Simulation summary

1. W (110), bare, reaction Ta(NtBu)(NMe2)3 → Ta(NtBu)(NMe2)2* + NMe2* (Ta(NtBu)(NMe2)3 = (tert-butylimido)tris(dimethylamido)tantalum) at a full inhibitor layer of aniline (bound by aniline → C6H6N* + ½ H2; 2.7 per nm²), 1.48 nm² cell: rev-vdW-DF2//r2SCAN+rVV10 (remark: not checked against measurements; the inhibitors move aside, over an unknown barrier) transition-state energy relative to the separated reactants 0.78 eV, activation barrier from the adsorbed state 1.63 eV, shift of the transition-state energy by the inhibitor, inhibited less uninhibited surface, each at its best site 4.50 eV, adsorbed-product state energy with respect to the isolated reactants -0.11 eV
2. bare Cu(111), reaction [C4H9S]* + SiH3(NSi2H6) → NSi2H6* + [C4H9S]SiH3 at a full inhibitor layer of butanethiol (bound by BuSH → C4H9S* + ½ H2; 6.1 per nm²), 1.48 nm² cell: optB88-vdW//r2SCAN+rVV10 (remark: not checked against measurements; a surface atom is drawn up, over an unknown barrier; from a constrained structure, not a true saddle) transition-state energy relative to the separated reactants 4.77 eV, activation barrier from the adsorbed state 5.25 eV
3. a-HfO2 (6.7 OH/nm²), reaction O-H* + HfCl4 → O-HfCl3* + HCl at a full inhibitor layer of 1,2,4-triazole (bound by triazole + OH* → C2H2N3* + H2O; 4.2 per nm²), 1.19 nm² cell: optB88-vdW//r2SCAN+rVV10 (remark: not checked against measurements; from a constrained structure, not a true saddle; one patch of a glass that a learned potential made) transition-state energy relative to the separated reactants 1.11 eV, activation barrier from the adsorbed state 2.55 eV, shift of the transition-state energy by the inhibitor, inhibited less uninhibited surface, each at its best site 2.60 eV
4. clean (100)-oriented TiN surface, reaction [C5H7O2]* + Mo(C6H6)2 → [C5H7O2]Mo(C6H6)* + C6H6 at a full inhibitor layer of acetylacetone (enol) (bound by Hacac → C5H7O2* + ½ H2; 3.4 per nm²), less one molecule per cell,, 1.78 nm² cell: optB88-vdW//r2SCAN+rVV10 (remark: not checked against measurements; a structure isn't fully relaxed; the top may be a constrained point on the way into the layer) transition-state energy relative to the separated reactants 0.61 eV
5. Ru(0001) surface covered by a quarter monolayer of oxygen on hcp sites in a (2×2) pattern, reaction [C4H9S]* + Ru(EtCp)2 → EtCp* + [C4H9S]Ru(EtCp) (Ru(EtCp)2 = bis(ethylcyclopentadienyl)ruthenium) at a full inhibitor layer of butanethiol (bound by BuSH → C4H9S* + ½ H2; 5.7 per nm²), less one molecule per cell,, 1.76 nm² cell: rev-vdW-DF2//r2SCAN+rVV10 (remark: not checked against measurements; an inhibitor lifts off the surface, over an unknown barrier; from a constrained structure, not a true saddle; the reference layer relaxed to a lower form) transition-state energy relative to the separated reactants 4.70 eV, activation barrier from the adsorbed state 5.25 eV